Simulation summary

DFT (r2SCAN) predicts that MgPtSbO6 (P-31c, #163) has a log moment slope with log volume of 0.09 and a hydrostatic bulk modulus of 125 GPa.
DFT (r2SCAN) predicts that V4MoSb4 (I4/m) has a log moment slope with log volume of 3.26 and a hydrostatic bulk modulus of 59.7 GPa.
DFT (r2SCAN) predicts that Cu2CoGa (P4/mmm, #123) has a log moment slope with log volume of 0.64 and a hydrostatic bulk modulus of 157 GPa.
r²SCAN+U predicts that BaCu3Mn4O12 (Im-3, #204) has a log moment slope with log volume of 0.72 and a hydrostatic bulk modulus of 190 GPa.
DFT (r2SCAN) predicts that Sc6PdSn2 (P-62m, #189) has a log moment slope with log volume of 0.18 and a hydrostatic bulk modulus of 75.4 GPa.
DFT (r2SCAN) gives CaCo2Ga3 (Cmcm, #63) a log moment slope with log volume of 1.09 and a hydrostatic bulk modulus of 91.5 GPa.
DFT (r2SCAN) gives Ti4CrAl3 (P4/mmm, #123) a log moment slope with log volume of 4.37 and a hydrostatic bulk modulus of 122 GPa.
DFT (r2SCAN) predicts that GdFe4B (P6/mmm, #191) has a log moment slope with log volume of 0.51 and a hydrostatic bulk modulus of 146 GPa.
DFT (r2SCAN) gives Fe6CoGe (P4/mmm, #123) a log moment slope with log volume of 0.66 and a hydrostatic bulk modulus of 158 GPa.
DFT (r2SCAN) predicts that GdIr2Si2 (P4/nmm, #129) has a log moment slope with log volume of 0.03 and a hydrostatic bulk modulus of 191 GPa.
DFT (r2SCAN) predicts that Fe4CoGa (P4/mmm, #123) has a log moment slope with log volume of 0.65 and a hydrostatic bulk modulus of 163 GPa.
DFT (r2SCAN) predicts that Mn2Al3 (P4132, #213) has a log moment slope with log volume of 2.04 and a hydrostatic bulk modulus of 83.9 GPa.
DFT (r2SCAN) predicts that HfNiRhIn (F-43m, #216) has a log moment slope with log volume of 4.45 and a hydrostatic bulk modulus of 172 GPa.
DFT (r2SCAN) predicts that ScHfFeCo (F-43m) has a log moment slope with log volume of 3.00 and a hydrostatic bulk modulus of 123 GPa.
DFT (r2SCAN) predicts that NbCoRu (P63/mmc) has a log moment slope with log volume of 6.09 and a hydrostatic bulk modulus of 248 GPa.
DFT (r2SCAN) gives Sc2N (R-3m, #166) a log moment slope with log volume of 0.95 and a hydrostatic bulk modulus of 102 GPa.